Simulation summary

Formula, System, Method, Remark, Oxygen-17 quadrupolar coupling C_Q [MHz]
underdense amorphous InGaZnO4 of density 5.24 g/cm³, "O atom (bonded to 1 In and 2 Ga at 1.81 to 2.08 Å), sample 6, generated by quenching, no defect introduced", HSE06 on r2SCAN geometries, such values missed their lab check; a learned potential made the glass, 5.35